{"formula": "monoclinic Cu4CoSn2S7", "sg": "C2", "xc": "optB86b-vdW", "remark": "not the ground state", "magnetic moment [μB/atom]": 0.2}
{"formula": "Al6Si5", "sg": "R-3c", "case": "+2% uniaxial strain along [0001]", "xc": "TPSS", "hole mass (harmonic mean over directions) [m_e]": 0.358, "energy relative to the unstrained cell [meV/atom]": 3.534, "uniaxial stress, positive in tension [GPa]": 2.963}